GaAl7N8 in Cm, interstitial W, an ordered alloy by r2SCAN (remark: the spin is unsure; a lower state may be missing) => no. of unpaired electrons for defect charge +5 1, no. of unpaired electrons for defect charge +4 2, no. of unpaired electrons for defect charge +1 1, no. of unpaired electrons for defect charge 0 0.0, no. of unpaired electrons for defect charge -1 1, no. of unpaired electrons for defect charge -2 0.0
zinc-blende ZnSe, titanium interstitial by r2SCAN (remark: the spin is unsure; a lower state may be missing) => no. of unpaired electrons for defect charge +4 0.0, no. of unpaired electrons for defect charge +3 1, no. of unpaired electrons for defect charge +2 2, no. of unpaired electrons for defect charge +1 3, μ_Ti in the PAW sphere at defect charge state q = +3 0.88 μB, μ_Ti in the PAW sphere at defect charge state q = +2 1.54 μB
h-BN in P63/mmc, interstitial Cl by r²SCAN+rVV10 (remark: the spin is unsure; a lower state may be missing) => no. of unpaired electrons for defect charge +1 0.0, no. of unpaired electrons for defect charge 0 1, no. of unpaired electrons for defect charge -1 0.0, μ_Cl in the PAW sphere at defect charge state q = 0 0.36 μB
trigonal Te in P3121, F on Te's site by r²SCAN+rVV10 => no. of unpaired electrons for defect charge +1 0.0, no. of unpaired electrons for defect charge 0 1, no. of unpaired electrons for defect charge -1 0.0, μ_F in the PAW sphere at defect charge state q = 0 0.01 μB
MgAl2O4 spinel in Fd-3m, La on Mg's site by r2SCAN => no. of unpaired electrons for defect charge +1 0.0, no. of unpaired electrons for defect charge 0 1
YAG (YAG) in No. 230, chlorine interstitial by r2SCAN (remark: a lower state may be missing) => no. of unpaired electrons for defect charge +3 0.0, no. of unpaired electrons for defect charge +1 0.0, no. of unpaired electrons for defect charge 0 1
Cu2O (cuprous oxide) in No. 224, chlorine interstitial by r2SCAN (remark: the spin is unsure; a lower state may be missing) => no. of unpaired electrons for defect charge 0 1, no. of unpaired electrons for defect charge -1 0.0, μ_Cl in the PAW sphere at defect charge state q = 0 0.08 μB
4H-silicon carbide, substitutional bismuth impurity at the carbon site, on the 2b site with 4 Si neighbours at a mean 1.88 Å by r2SCAN => no. of unpaired electrons for defect charge +2 1, no. of unpaired electrons for defect charge +1 0.0, no. of unpaired electrons for defect charge 0 1, μ_Bi in the PAW sphere at defect charge state q = +2 0.28 μB, μ_Bi in the PAW sphere at defect charge state q = 0 0.01 μB
anatase (titanium dioxide), substitutional chromium impurity at the titanium site by r2SCAN => no. of unpaired electrons for defect charge +2 0.0, no. of unpaired electrons for defect charge +1 1, no. of unpaired electrons for defect charge 0 2, no. of unpaired electrons for defect charge -1 3, μ_Cr in the PAW sphere at defect charge state q = +1 1.09 μB, μ_Cr in the PAW sphere at defect charge state q = 0 1.84 μB
cubic dysprosium oxide, tantalum interstitial by r2SCAN (remark: the spin is unsure; a lower state may be missing) => no. of unpaired electrons for defect charge +5 0.0, no. of unpaired electrons for defect charge +4 1, no. of unpaired electrons for defect charge +3 2, no. of unpaired electrons for defect charge +2 3, no. of unpaired electrons for defect charge +1 2, no. of unpaired electrons for defect charge 0 1
AlSb in F-43m, Zr on Al's site by r²SCAN+rVV10 (remark: the spin is unsure) => no. of unpaired electrons for defect charge +1 0.0, no. of unpaired electrons for defect charge 0 1, no. of unpaired electrons for defect charge -1 2, μ_Zr in the PAW sphere at defect charge state q = 0 0.60 μB, μ_Zr in the PAW sphere at defect charge state q = -1 0.86 μB
alpha-arsenic triselenide, substitutional phosphorus impurity at the selenium site, on the 4e site with 2 As neighbours at a mean 2.41 Å by r²SCAN+rVV10 => no. of unpaired electrons for defect charge +1 0.0, no. of unpaired electrons for defect charge 0 1, no. of unpaired electrons for defect charge -1 0.0, μ_P in the PAW sphere at defect charge state q = 0 0.26 μB
HfZrO4 (HZO) in No. 4, substitutional titanium impurity at the zirconium site, an ordered alloy by r2SCAN (remark: the spin is unsure) => no. of unpaired electrons for defect charge +2 0.0, no. of unpaired electrons for defect charge 0 0.0, no. of unpaired electrons for defect charge -1 1, no. of unpaired electrons for defect charge -2 2, μ_Ti in the PAW sphere at defect charge state q = -1 0.88 μB, μ_Ti in the PAW sphere at defect charge state q = -2 1.48 μB
molybdenite (molybdenum disulfide) in No. 194, substitutional carbon impurity at the molybdenum site by r²SCAN+rVV10 (remark: the spin is unsure) => no. of unpaired electrons for defect charge -1 1, no. of unpaired electrons for defect charge -2 0.0, μ_C in the PAW sphere at defect charge state q = -1 0.01 μB
monoclinic HfO2 in P21/c, interstitial Ar by r2SCAN (remark: the spin is unsure; a lower state may be missing) => no. of unpaired electrons for defect charge +2 0.0, no. of unpaired electrons for defect charge 0 0.0, no. of unpaired electrons for defect charge -1 1, μ_Ar in the PAW sphere at defect charge state q = -1 -0.01 μB
tetragonal perovskite lead titanate, copper interstitial by r2SCAN (remark: the spin is unsure; a lower state may be missing) => no. of unpaired electrons for defect charge +3 0.0, no. of unpaired electrons for defect charge +2 1, no. of unpaired electrons for defect charge +1 0.0, μ_Cu in the PAW sphere at defect charge state q = +2 0.55 μB